First-principles data

Crystal  Case  Method  Remark  Result
reaction MoO2Cl2(g) + 2/3 NH3(g) → Mo(s) + 1/3 N2(g) + O2(g) + 2 HCl(g)  -  rev-vdW-DF2  this method missed its lab check, putting depositions too far uphill  electronic contribution to the reaction energy 5.92 eV; ΔG<sub>rxn</sub> (200 °C, each gas at 1 bar) 4.69 eV; ΔG<sub>rxn</sub> (300 °C, each gas at 1 bar) 4.48 eV; ΔG<sub>rxn</sub> (400 °C, each gas at 1 bar) 4.27 eV
Si4O5N2 on Si(001)  Si atom (bonded to 1 O at 1.60 Å and 3 N at 1.69 to 1.89 Å; 0.0 Å from the defect's centre; 1.4 Å into the amorphous Si4O5N2 from the interface) at a Si dangling bond (backed by two N and one O) (charge +1; 1.4 Å into the amorphous Si4O5N2 from the interface) in a stack  HSE06 ΔSCF  atoms' shifts narrowly missed their lab check; one small model of the interface; the frozen core made Si's shifts 12% too large in test molecules; includes this model's interface dipole  BE(Si 2p) − mean BE(Si 2p inside defect-free Si) 4.16 eV
zinc-blende GeSi  W at an interstitial site (W<sub>i</sub>), ordered cell, neutral defect density 1e20 cm⁻³  PBEsol (partly with r2SCAN force constants) + T-matrix and Boltzmann transport  the same calculation in r2SCAN missed its lab check; from a small supercell, whose images affect the defect strongly; the real, disordered material conducts heat much less well; the force constants are rough  k<sub>L</sub> (T = 200 K) 42.5 W/(m·K); k<sub>L</sub> (T = 400 K) 25.5 W/(m·K); k<sub>L</sub> (T = 600 K) 19.4 W/(m·K)
a-InGaZnO (In:Ga:Zn = 1:1:2)  Zn atom (neighbours O at 1.92, 1.93 and 1.97 Å; nearest metal Zn at 2.61 Å; 1.98 Å from the defect) at an O vacancy (charge +1; the missing O was bonded to 1 In, 1 Ga and 2 Zn; nearest metals Zn at 1.7 Å, Zn at 2.0 Å, In at 2.3 Å, Ga at 2.9 Å and Ga at 3.7 Å)  r2SCAN  not checked against measurements; a learned potential made the glass; the isotropic part lacks core polarization; this form is never the stable one in HSE06  a<sub>iso</sub>(⁶⁷Zn) 130 MHz; smallest-magnitude principal value of the ⁶⁷Zn hyperfine tensor 120 MHz; ⁶⁷Zn hyperfine principal value (intermediate in magnitude) 123 MHz; largest-magnitude principal value of the ⁶⁷Zn hyperfine tensor 148 MHz
gas-phase reaction TiCl4(SMe2) → TiCl4 + Me2S  -  a collision-limit estimate on ωB97M(2)//PBE0-D3(BJ)  not checked against measurements; at the collision or kT/h limit  log10 of the upper limit to the high-pressure-limit rate constant (s⁻¹) at 300 °C 13.1
N<sub>2</sub>H<sub>4</sub>* → NH<sub>2</sub>NH* + H* on Rh(111) precovered with 7.9 NH/nm²  surface cell area 1.01 nm²  rev-vdW-DF2  the layer rearranges into a higher form than its reference, and a lower one may exist  N-H bond length in the transition state (breaking bond) 1.65 Å; imaginary frequency of the transition state (magnitude, rigid slab) 679 cm-1; net adsorbate charge at the transition state from Bader analysis -0.14 e; ZPVE correction to the forward barrier height -0.24 eV
hydrogenated amorphous silicon carbonitride (SiCN:H) with 21% H (modelled as Si46N32C26H28)  one Cl2 molecule, at one cell's lowest site, centred 2.22 Å from the nearest atom of the undisturbed glass, closest contact Cl to H 2.02 Å  rev-vdW-DF2 on r2SCAN+rVV10 geometries  not checked against measurements; the glass is a bond-switching model; for the intact gas, which may also react with the glass; the gas is partly an ion, which semilocal DFT favours  incorporation energy E<sub>inc</sub> (free-gas reference, negative means bound) -0.31 eV
I/Cu(110) with 2.8 I atoms nm⁻² adsorbed on the originally clean surface  removal of one surface atom as CuI(g), 0.72 nm² surface cell  r2SCAN+rVV10  not checked against measurements; an upper bound  removal energy at the easiest site found, with any ligands taken from the surface 4.67 eV